Simulation summary

PtNi3AuZn3 intermetallic (P-4m2), (100)-plane biaxial strain: +1.6%
functional: GGA-PBE
total energy per atom referenced to zero strain: 3.006 meV atom⁻¹
half-trace of the in-plane stress tensor (compression negative): 2.184 GPa

tin silicide (SnSi11) (P3m1)
functional: MACE-MPA-0 (machine-learned potential)
remark: without LO-TO splitting
highest-frequency Γ mode without LO–TO splitting: 423 cm^-1

CO4Si (P-3m1)
functional: r²SCAN
volumetric mass density: 2.110 g/cm³
average nearest-neighbour interatomic distance: 1.453 Å
unit-cell edge length a: 4.859 Å
length of lattice vector c: 8.013 Å
mean bond length between the C site and its 4 nearest neighbours: 1.433 Å

La2Sn2O7 (Fd-3m)
functional: PET-OMAD-S (machine-learned potential)
cell volume per atom: 14.0 Å^3/atom